{"compound": "Zr₂MnIr", "space_group": "#123", "method": "DFT-r2SCAN", "electrons per atom (filled shells, Zr 4d)": 3.1, "band centre from the Fermi level (filled shells, Zr 4d) [eV]": -2.39, "electrons per atom (filled shells, Mn 3d)": 5.7, "band centre from the Fermi level (filled shells, Mn 3d) [eV]": -2.40, "electrons per atom (filled shells, Ir 5d)": 8.0, "band centre from the Fermi level (filled shells, Ir 5d) [eV]": -3.39}
{"compound": "Sc₄AgGa₃", "space_group": "#123", "method": "DFT-r2SCAN", "electrons per atom (filled shells, Sc 3d)": 1.9, "band centre from the Fermi level (filled shells, Sc 3d) [eV]": -1.90, "electrons per atom (filled shells, Ag 4d)": 9.7, "band centre from the Fermi level (filled shells, Ag 4d) [eV]": -5.45, "electrons per atom (filled shells, Ga 4s)": 1.3, "band centre from the Fermi level (filled shells, Ga 4s) [eV]": -6.64}
{"compound": "InSn2", "space_group": "I4/mmm", "method": "DFT-r2SCAN", "electrons per atom (filled shells, Sn 5p)": 2.2, "band centre from the Fermi level (filled shells, Sn 5p) [eV]": -3.28}
{"compound": "Zr₅Ru₄Cu", "space_group": "#123", "method": "DFT-r2SCAN", "electrons per atom (filled shells, Zr 4d)": 2.9, "band centre from the Fermi level (filled shells, Zr 4d) [eV]": -2.71, "electrons per atom (filled shells, Ru 4d)": 7.4, "band centre from the Fermi level (filled shells, Ru 4d) [eV]": -2.72, "electrons per atom (filled shells, Cu 3d)": 9.6, "band centre from the Fermi level (filled shells, Cu 3d) [eV]": -3.32}